DFT results

A gold substitutional on aluminum (Au_Al) in ordered In0.25Al0.75P [P-43m] (ordered phase of the alloy) was studied in DFT-r2SCAN, where its d_NN(Au–P) at q = -2 equals 2.44 Å and its magnitude of the Au displacement from its lattice site for defect charge -2 equals 0.02 Å.